Calculated properties

crystal; system; method; remark; activation barrier (from the adsorbed state) [eV]; transition-state energy (relative to the separated reactants) [eV]; reverse barrier (from the adsorbed products) [eV]
α-cristobalite SiO2(101) with 4.9 × 10¹⁴ NH2 cm⁻²; "etch step (*O)Si(OH)3 + H2O(g) → *OH + Si(OH)4(g) (H2O breaking the last Si-O back bond; once the site has reacted with 2 H2O), 1.63 nm² surface cell"; HSE06-D3(BJ)//r2SCAN+rVV10; "r2SCAN+rVV10 missed its lab check on barriers; a lower path may exist; the surface is metastable, as it has a lower form"; 1.78; 1.12; 1.74